Computed values

An ordered monolayer of the thiol C2H6S (R-SH → RS* + ½ H2, R = ethyl) on bare NiAl(110) (3.46 molecules per nm², 2 per cell) was studied in rev-vdW-DF2, where its ⟨N_bonds⟩ (molecule–surface) equals 3 per molecule, its mean d(S_mol–Ni_surf) equals 2.26 angstrom and its mean d(S_mol–Al_surf) equals 2.43 angstrom. Interstitial Al at the C core of the basal 90° Shockley partial in SiC (space group P63mc) (4H polytype, Burgers vector 1/3⟨1-100⟩, line along ⟨11-20⟩, glide plane (0001), core structure: glide set, with the double-period reconstruction, one defect per 12.3 Å of line) was studied in HSE06 on r2SCAN geometries (remark: the same calculation in r2SCAN missed its lab check in Si), where its binding energy to the dislocation (positive = attractive) at a Fermi level 0.49 eV above the VBM equals 1.76 eV and its binding energy to the dislocation (positive = attractive) at a Fermi level 2.91 eV above the VBM equals 6.99 eV. Within PBEsol on r2SCAN+rVV10 geometries, a shorted capacitor of wurtzite Al0.67Sc0.33N (0001) between Mo(110) electrodes (8 cation planes thick, ordered alloy with zigzag chains of the rarer cation, bcc Mo strained to fit the film, single domain, with Si in place of all the outermost cations at its top interface, polarized toward the top interface) (remark: not checked against measurements) is found to have a Φ_n(top interface) − Φ_n(stoichiometric top interface) of 0.55 eV. Within DFT (PBEsol), the band of the Si-O stretch of OH bonded to Si (mixed with the motion of the slab's own bonds; one mode per cell) at the reacting site before the step O-H* + O-Hf(OMe)3* → (O)2Hf(OMe)2* + MeOH (earlier: Hf(OMe)4 monomer binds at O-H and loses OMe as MeOH) on amorphous SiO2 surface carrying 4.1 × 10¹⁴ OH/cm² (cell area 1.5 nm²) (remark: one small patch, and a learned potential made the glass) is found to have a mean length of the bonds involved in the stretch of 1.623 angstrom. Within DFT (r2SCAN), an Al atom (bonded to 1 C at 2.17 Å, 5 Ti at 2.90 to 3.06 Å and 1 Hf at 3.33 Å; bonded to the added C; in the electrode's outer plane) at C on O's site (0.4 Å outside the electrode's outer plane) in a stack of Ti3AlC(001)–amorphous HfO2–Ti3AlC(001) junction (remark: one small model of the interface; includes a wider rearrangement of the stack; atoms move off their sites; the stack's own moments are left out) is found to have a Bader partial charge q of aluminum (ground state) of -0.35 e. A pair of substitutional Ti and P atoms on the Ru sublattice of elemental ruthenium (space group P63/mmc) (cell with 96 lattice sites, actual separation 2.78 Å, nominal site separation 2.65 Å, 2 mutual host neighbours) was studied in RPBE on rescaled r2SCAN geometries (remark: the same calculation in r2SCAN missed its lab check on indium's pairs in Cu and Ag; the interaction reaches far, so further shells and periodic images may matter), where its binding energy (positive for attraction) equals 0.198 eV. La on Hf's site next to Mg on Hf's site in HfO2 (space group Pca21) (charge 0, spin 1/2, about C1 symmetry, nucleus: O with 2 Hf at 2.11 to 2.17 Å and 1 Mg at 2.46 Å, with the most spin) was studied in r2SCAN on HSE06 geometries (remark: the electron may be partly the host's own), where its oxygen-17 quadrupole coupling constant (QCC) equals -12.1 MHz and its Voronoi spin population of the atom equals 0.714 electrons. the first transition state in the aqueous cleavage of the Si-O bond of SiF-O at a corner of the prism Si6O9, on the edge between its two triangles, whose other corners bear H (a cluster model of SiO2) by HF with H3O⁺ (3 further explicit waters, etchant at 1 mol/L, its parts already together, associative path; at this point: Si-F forms and H transfer) was studied in B3LYP-D4/C-PCM, where its Si–O(leaving group) distance equals 1.631 angstrom, its unsigned wavenumber of the imaginary mode equals 174 cm^-1, its bond-forming Si–F distance equals 2.245 angstrom and its angle between the forming bond and the leaving-group bond equals 81 deg. One impact of a neutral 5 eV H atom on Si0.5Ge0.5(100)-(2×1), with one Cl on each dimer atom (incident along the normal, on a line that passes 0.53 Å from Cl 2.0 Å above the top and 1.22 Å from Ge at the top, slab at 0 K, at the moment of the greatest force on the projectile) was studied in PBEsol on r2SCAN geometries (remark: not checked against measurements; one trajectory, not a mean), where its potential energy with respect to the substrate at rest and the projectile at infinite separation equals 3.22 eV. Within RPBE//rev-vdW-DF2, the reaction Mo(acac)* + H* → Mo* + Hacac* on Mo(111) (Hacac: acetylacetone (enol), acac: acetylacetonate) (remark: the saddle is only one stage's, and another may be higher; DFT didn't follow the whole path) is found to have a transition-state energy relative to the separately adsorbed reactants of 2.06 eV. Within HSE06-D3(BJ)//r2SCAN+rVV10, the ligand transfer F* + AlCl(CH3)2 → CH3* + AlFCl(CH3), which hands CH3 to a top La atom (originally bonded to 9 F; already with 2 CH3 in place of as many F) on (0001) LaF3 (1.33 nm² surface cell) (remark: not checked against measurements) is found to have a reactant adsorption energy before reaction (negative means binding) of -1.94 eV and an energy of the adsorbed product state with respect to the separated reactants of -1.11 eV. The recoil ejection of AlCl from the surface of reconstructed OH-terminated amorphous Al2O3 surface after OH-to-Cl exchange at 5.4 nm⁻² (kick along the outward normal to the group fragment of 1 Al and 1 Cl as a whole with ligands that it shared with its neighbours, which has 3 Al-O and 1 Cl-Al bonds to the surface and whose Al lies 3.80 Å below the highest atom, 1.11 nm² cell at 0 K, one trajectory after a recoil of 28.84 eV) was studied in r2SCAN molecular dynamics (remark: a learned potential made the glass), where its kinetic energy of the fragment of 1 Al and 1 Cl along the normal (at 47.98 fs) equals 11.07 eV, its kinetic energy of the fragment of 1 Al and 1 Cl along the normal (at 56.17 fs) equals 10.24 eV, its kinetic energy of the fragment of 1 Al and 1 Cl along the normal (at 64.92 fs) equals 9.56 eV, its kinetic energy of the fragment of 1 Al and 1 Cl along the normal (at 73.92 fs) equals 9.10 eV, its kinetic energy of the fragment of 1 Al and 1 Cl along the normal (at 84.36 fs) equals 8.78 eV and its kinetic energy of the fragment of 1 Al and 1 Cl along the normal (at 94.08 fs) equals 8.59 eV. Within RPBE, a single Co adatom on Al(111) with Mo in a quarter of its top layer (remark: the same calculation in r2SCAN+rVV10 missed its lab check on metal adatoms; the adatom is metastable, as it's lower once it enters or rearranges the surface; the adatom is partly embedded, or the surface buckles under it; functionals disagree on its spin; the added element's arrangement is assumed) is found to have an energy change on adsorbing an isolated atom on the surface (negative if bound) of -3.581 eV. ZnSe (space group F-43m) doped with 3.4×10²⁰ cm⁻³ As occupying 1.56% of the Se sublattice (periodic neutral impurities, r2SCAN lattice of the undoped host, spin-orbit coupling neglected) was studied in DFT (r2SCAN) (remark: not checked against measurements; its carriers are neither clearly free nor bound), where its conduction-band shift ΔE_c relative to the undoped crystal, aligned at the host cores equals 0.036 eV, its remaining spectral weight at the bottom of the conduction band equals 100 % and its As-projected weight of the conduction-band edge equals 0.6 %. Within DFT (r2SCAN), an O atom (neighbours Ga at 1.82 Å (which has 4 O), Ga at 1.91 Å (4 O), Ga at 1.92 Å (4 O); 1.72 Å from the defect) at an O vacancy (charge +2; the missing O was bonded to 2 Ga and 1 Zn; nearest metals Ga at 1.8 Å, Zn at 2.3 Å, Ga at 2.4 Å, Ga at 3.1 Å and Ga at 3.1 Å) in amorphous Ga-Zn-O with Ga:Zn = 2:1 (remark: not checked against measurements; a learned potential made the glass; without the cell's charged background, about 0.2 eV higher per unit of positive charge; with the core hole its sign may differ) is found to have an O 1s binding energy shift without final-state effects, relative to the O average in the defect-free film of 0.92 eV and a change in the atom's initial-state O 1s binding energy on introducing the defect of 1.17 eV. A complex of Se incorporated on the P sublattice and a vacant In site in indium monophosphide (charge -1, spin 1/2, about Cs symmetry, nucleus: In with 4 P at 2.54 to 2.57 Å, 2.55 Å from the atom with the most spin, mean of 2 alike) was studied in DD-PBE0 on HSE06 geometries, where its Voronoi spin population of the atom equals 0.005 electrons. gaseous Si(OEt)2 (name: diethoxosilicon) was studied in G0W0@ωB97X-D3(BJ)//ωB97X-D3(BJ), where its IE of occupied level 13, numbered from the top with degenerate levels merged equals 17.7 eV. Within DFT (r2SCAN), Rh on Al's site in zinc-blende AlP (space group F-43m) (remark: the spin is unsure) is found to have an unpaired electron number in the q = +2 state of 0.0 and an unpaired electron number in the q = +1 state of 1. La,Sc-codoped polar orthorhombic (Pca2_1) ZrO2 with La on 3.12% and Sc on 3.12% of the cation sites and compensating vacancies on 1.56% of the O sites (cell relaxed to zero stress, single Zr30LaScO63 SQS, lowest-energy polarization inversion path found with no imposed uniformity, 32 f.u.) was studied in HSE06 on r2SCAN+rVV10 geometries, where its calculated band gap (at the transition state) equals 5.18 eV. Cr(C4H5O6)(H2O)4²⁺ (aq) (octahedral, quartet, ligand bound by 1 alcohol OH and 1 carboxyl O, protonated at alcohol O, carboxyl O and coordinated alcohol O; ligand, in any protonation state: L-tartrate) was studied in ωB97M-V/SMD//B3LYP-D4 with 12 explicit outer waters, where its total charge on the outer waters from IAO population analysis equals 0.79 e. A C atom (in C3H9Si; bonded to 3 H and Si; C-Si 1.88 Å) of reacted SiMe3Cl (split into C3H9Si (on O) and Cl (on Y)) on hydroxylated bixbyite Y2O3(111), with 3.1 bridging OH per nm² (coverage 0.52 per nm²) was studied in r2SCAN ΔSCF on r2SCAN+rVV10 geometries (remark: not checked against measurements; other products may be lower), where its shift of the carbon 1s binding energy from that of carbon bonded to 3 H and one Si in trimethylsilyl chloride vapour equals -1.51 eV, its initial-state contribution to the C 1s core-level binding-energy shift relative to C bonded to 3 H and Si in gaseous SiMe3Cl equals -0.59 eV and its final-state contribution to the C 1s core-level shift vs. C bonded to 3 H and Si in gas-phase SiMe3Cl equals -0.92 eV. Within optB88-vdW//rev-vdW-DF2, additional H adatom on Al/Ir-terminated IrAl(110) already covered with 11.7 H per nm² (surface cell area 1.02 nm²) (remark: the same calculation in rev-vdW-DF2 missed its lab check on clean surfaces) is found to have an E_f [reference species: H2(g)] of -0.40 eV and an E_ads − E_ads(clean surface), positive if weaker of 0.18 eV. Within DD-r2SCAN, a complex of Mn incorporated on the Ga sublattice and S incorporated on the N sublattice in gallium mononitride (total spin moment of 4 μB in the +1 charge state and 5 μB in the 0 charge state, with a metastable structure in the +1 charge state) (remark: the carrier changes its orbital on the way; from an extrapolated curve; such barriers missed their lab check, and real ones can be far lower) is found to have a classical barrier to hole trapping by the defect in charge state 0, from configuration-coordinate curves of 0.17 eV. An O atom (bonded to 2 In and 1 Ga at 1.83 to 2.12 Å) in amorphous In-Ga oxide (In:Ga = 1:1) (defect-free, quenched sample 6) was studied in r2SCAN with semicore states (remark: such values missed their lab check; a learned potential made the glass), where its C_Q (e²qQ/h) of ¹⁷O equals -2.18 MHz.